First-principles data

cubic PtIn2(110) on tetragonal AgAlTe2(101) by r2SCAN+rVV10 with HSE06 band edges (remark: this method failed a lab check: a barrier's change between two metals on one substrate) → electron barrier height 1.12 eV, hole barrier height 0.845 eV